Computed values

We ran HSE on InAlSbAs [Pmm2, orthorhombic] (remark: doubtful: it includes the strain energy of another functional's geometry) and found that its energy of formation is -0.34 eV per atom.
We ran r²SCAN on Sr4SeTe3 [Cmmm, orthorhombic] (remark: doubtful) and found that its mean electron mass is 0.36 electron masses.
When Sr2TaNO3 [Immm, orthorhombic] (+1.5% (001) biaxial strain) is calculated with HSE, the calculated band gap is 1.80 eV.
When Y3Ni2Cu3 [P-62m] is calculated with MACE-MPA-0 (machine-learned potential), the volume is 18.7 Å³ per atom.
When tungsten [Fd-3m, cubic] is calculated with WC, the density of states within about 0.2 eV of the Fermi level is 1.407 states/eV per atom.
When Pd4CuIn5 [P3m1, trigonal] is calculated with r²SCAN, the volume is 18.7 Å³ per atom.
We ran r²SCAN on Ba2IrS6 [Fm-3m, cubic] and found that its density is 5.374 g/cm³, its mean distance to the nearest neighbour is 2.573 Å, its lattice constant a is 9.340 Å and its mean distance from the S site to its first shell of neighbours is 2.365 Å.
When Ta7Ni [I4/mmm] (at 4.5 GPa) is calculated with r²SCAN, the change in volume is -2.084 %.